Task: estimate the r2SCAN result for Te substituting for P in BaSrAg2P2 (space group P-3m1) (1 in 8).
Answer: substitution energy 0.05 eV

Q: What does PBEsol give for Sb substituting for S in Hg4SSe3 (space group P3m1) (1 in 4)?
A: The substitution energy is 1.11 eV.

Task: estimate the HSE06 result for Cr-site Sb (SbCr) (site 2 of 2) in monoclinic RbCrCl3 (space group C2/c, No. 15) (1 in 8) (remark: not the ground state).
Answer: substitution energy 3.15 eV

Task: estimate the PBEsol result for Mg-site Na (NaMg) in tetragonal Mg2CuAlSe4 (space group I-42m, No. 121) (1 in 8).
Answer: substitution energy 1.55 eV

Task: estimate the r2SCAN+rVV10 result for Co-site Rh (RhCo) in cubic CoPt3 (space group Pm-3m, No. 221) (1 in 8) (remark: doubtful).
Answer: substitution energy 0.43 eV

Q: What does HSE06 give for Sn-site Sb (SbSn) (site 2 of 2) in a sheet of HfSn2PtSe8 (1 in 6) (remark: doubtful: it includes the strain energy of another functional's geometry)?
A: The substitution energy is 0.98 eV.

Task: estimate the SevenNet-l3i5 (machine-learned potential) result for Ag-site Lu (LuAg) in chalcopyrite AgGaS2 (space group I-42d, No. 122) (1 in 10).
Answer: substitution energy -2.73 eV

Task: estimate the HSE06 result for Rh-site Pt (PtRh) in tetragonal CaRh4P3 (space group P4/mmm, No. 123) (1 in 16).
Answer: substitution energy 0.84 eV